Crystal & Symmetry & Theory & DOS at the Fermi level [per eV per atom] \\
\hline
Fe$_{2}$IrPd$_{2}$Pt$_{2}$ & C2/m, No. 12 & r²SCAN & 0.65 \\